Calculations on the CaO (100) surface (Fm-3m, cubic) (16.8 Å thick slab, relaxed (1×1) surface cell, cleaved between planes 2.40 Å apart, both surfaces terminated by Ca and O, O atom 0.02 Å below the topmost atom) with DFT-r2SCAN yield an out-of-plane displacement Δz from the bulk site (positive outward) of -0.05 Å, a lateral displacement relative to the bulk-terminated position of 0.00 Å, a Bader charge of -1.54 e and a closest O-Ca contact of 2.342 Å.

Calculations on the Ga2O3 (010) surface (C2/m, monoclinic) (β-gallia-type structure, axes b < c < a, β = 104°, 13.7 Å slab, relaxed in the 1×1 cell, a cut that shares one atomic plane's atoms between the two sides, with Ga and O outermost on both sides, for the O atom 0.11 Å below the outermost atom) with DFT-r2SCAN (remark: a lower structure may be missing; may depend on the slab's thickness; the clean faces are a reconstruction, which may need heat to form) yield an out-of-plane displacement Δz from the bulk site (positive outward) of 0.05 Å, a lateral displacement relative to the bulk-terminated position of 0.64 Å, a Bader charge of -1.26 e and a closest O-Ga contact of 1.889 Å.

With DFT-PBEsol, we obtain for a kink in the [1-11]-oriented step on the (110) surface of W (Im-3m, cubic) (stepped and kinked (11 7 -2) surface, not reconstructed, inter-kink distance = 7.3 Å, terrace width = 8.7 Å, at the W site coordinated by 8 atoms within 3.28 Å) an outward relaxation perpendicular to the vicinal surface relative to the bulk-terminated position of -0.18 Å, a mean bond-length relaxation (d − d_bulk)/d_bulk of -3.0 % and an occupied d-band center relative to the Fermi level of -2.29 eV.

With DFT-PBEsol, we obtain for a kink in the [1-11]-oriented step on the (110) surface of RuAl (Pm-3m, cubic) (unreconstructed vicinal (6 5 -2) surface, kink spacing 8.6 Å, terrace width 8.0 Å, kink short by 0.5 Al atoms relative to bulk and terraces, mean over Ru atoms with 10 neighbours within 3.09 Å) an outward relaxation perpendicular to the vicinal surface relative to the bulk-terminated position of -0.03 Å, a mean bond-length relaxation (d − d_bulk)/d_bulk of -1.1 % and an occupied d-band center relative to the Fermi level of -1.98 eV.

With DFT-r2SCAN, we obtain for the ZrB2 (10-11) surface (P6/mmm, hexagonal) (AlB2-type, slab thickness 17.4 Å, relaxation in 1×1 periodicity, cleavage between layers 1.45 Å apart, B outermost on each face, B lying 0.51 Å under the outermost atom) an out-of-plane displacement Δz from the bulk site (positive outward) of 0.08 Å, a lateral displacement relative to the bulk-terminated position of 0.07 Å, a Bader charge of -0.66 e and a shortest B-B interatomic distance of 1.772 Å.

Calculations on the (11-20) surface of TiB2 (P6/mmm) (AlB2-type structure, 16.6 Å slab, relaxed in the 1×1 cell, cut between atomic planes 1.51 Å apart, with Ti and B outermost on both sides, for the outermost Ti atom) with DFT-r2SCAN yield an out-of-plane displacement Δz from the bulk site (positive outward) of 0.01 Å, a lateral displacement relative to the bulk-terminated position of 0.00 Å, a Bader charge of 1.49 e and a closest Ti-B contact of 2.366 Å.

Calculations on a kink in the [1-10]-oriented step on the (110) surface of Rh (Fm-3m, cubic) (stepped and kinked (10 11 -2) surface, not reconstructed, inter-kink distance = 10.7 Å, terrace width = 9.9 Å, at the Rh site coordinated by 10 atoms within 3.20 Å) with DFT-PBEsol yield an outward relaxation perpendicular to the vicinal surface relative to the bulk-terminated position of 0.01 Å, a mean bond-length relaxation (d − d_bulk)/d_bulk of -0.5 % and an occupied d-band center relative to the Fermi level of -2.78 eV.

With DFT-r2SCAN, we obtain for the (111) surface of NiGa (Pm-3m) (16.6 Å slab, relaxed in the 1×1 cell, cut between atomic planes 0.83 Å apart, with Ga outermost on one side and Ni on the other, on the side cut with Ni outermost, for the outermost Ni atom) an out-of-plane displacement Δz from the bulk site (positive outward) of -0.31 Å, a lateral displacement relative to the bulk-terminated position of 0.00 Å, a Bader charge of -0.23 e and a closest Ni-Ga contact of 2.262 Å.